First-principles data

Calculations on ZnIn2S4 (I-4) with PBE+D3 yield a Debye temperature derived from elastic moduli of 258.4 K. With PET-MAD-S 1.6 (machine-learned potential), we obtain for rock-salt NaBr (Fm-3m) a Debye temperature derived from elastic moduli of 227.7 K. In the lab, it shows a Debye temperature of 225 K (rocksalt, calorimetric, low-temperature limit). With DFT (r2SCAN), we obtain for Y2AlN3 (Immm) a Debye temperature derived from elastic moduli of 608.6 K. Calculations on Mg2SnSiN4 (I-4) with DFT (PBEsol) yield a Debye temperature derived from elastic moduli of 610.2 K. Calculations on Ag2Hg (P-6m2) with PET-OMAD-S (machine-learned potential) yield a Debye temperature derived from elastic moduli of 140.8 K. With DFT (PBEsol), we obtain for CaMg2N2 (P-3m1) a Debye temperature derived from elastic moduli of 714.5 K. With DFT (PBEsol), we obtain for CSi5 (P3m1) a Debye temperature derived from elastic moduli of 607.9 K. Calculations on FeSi2 (P4/mmm) with DFT (PBE) yield a Debye temperature derived from elastic moduli of 709.8 K. In the lab, FeSi2 (Cmce) shows a Debye temperature of 630 K (0 K, calorimetric, heat capacity).